DFT results

Crystal & Symmetry & System & Functional & Result & expt. \\
\hline
VAs & P6_3/mmc, hexagonal & (1 1 1) surface plane & r2SCAN+rVV10 & surface formation energy 1.59 J m-2 & - \\
MnNiSi & Pnma & - & DFT (r2SCAN) & largest site-resolved magnetic moment 3.17 μ_B; Js 0.99 T; magnitude of the spin polarization at the Fermi level 13 %; energy by which FM order is favored over the best competing order 53 meV per magnetic atom & saturation moment per atom 0.773 μB (300 K, at 20 kOe) \\
Y4ZrN5 & I4/mmm, tetragonal & - & DFT (r2SCAN) & D_calc 6.11 g/cm3; decomposition energy ΔEd (compound minus competing phases) 25 meV per atom; crystal binding energy relative to isolated atoms 6.56 eV per atom; Fermi-level density of states 0.14 per eV per atom & - \\
LiNbO3-type LiOsO3 & R3c, rhombohedral & - & DFT (r2SCAN) & largest site-resolved magnetic moment 1.06 μ_B; Js 0.00 T; energy by which FM order is favored over the best competing order -246 meV per magnetic atom & - \\
NiCrTe4 & C2/m & - & r2SCAN+rVV10 & largest site-resolved magnetic moment 2.94 μ_B; Js 0.00 T; magnitude of the spin polarization at the Fermi level 0.00 %; energy by which FM order is favored over the best competing order -31 meV per magnetic atom & - \\
Ti2SnO5 & P2_1/m, monoclinic & (0 0 1) surface plane & DFT (r2SCAN) & IP 4.65 eV & - \\
Au8Sc7CrS16 & R-3m, rhombohedral & - & r2SCANh & largest site-resolved magnetic moment 2.84 μ_B; Js 0.00 T; energy by which FM order is favored over the best competing order -2 meV per magnetic atom & - \\
β-Nb2C & - & B in an interstitial position & DFT (r2SCAN) & single-atom boron binding energy in the host 0.99 eV; volume occupied by a single inserted B atom 4.1 Å^3; M_tot(host cell + one B atom) − M_tot(host cell) 0.00 μ_B & - \\
NaCuSe2 & P2_1/c, monoclinic & (0 0 1) surface plane & DFT (r2SCAN) & surface formation energy 0.22 J m-2 & - \\
Be3As2 & Ia-3, cubic & without spin polarization & DFT (r2SCAN) & ΔHf -0.14 eV per atom & - \\
Al4C2SeS & I-4, tetragonal & Cr at the Al position & the study of a defect (r2SCAN, against HSE06's band edges) & energy of formation of the defect with the Fermi energy at the gap centre, in the growth limit that favours it 1.37 eV; defect formation energy at mid-gap on the lowest-energy site under the most favorable growth conditions 1.37 eV & - \\
Ti7SiN8 & Fm-3m, cubic & - & DFT (PBEsol) & average volume per atom 9.1 Å³/atom & - \\